Simulation summary

Task: estimate the AK13 result for MgCuAgI4 in Aem2.
Answer: CBM effective mass 0.48 m_0